Simulation summary

We ran GFN1-xTB (tight binding) on ZrS₂ [P-3m1, trigonal] (pressure: 3 GPa) (remark: doubtful: it relaxed to a cell whose proportions differ from the given one's by over 8%) and found that its elastic stiffness constant C33 is 83.83 GPa, its elastic stiffness constant C44 is 15.32 GPa and its Poisson's ratio (Voigt–Reuss–Hill average) is 0.337.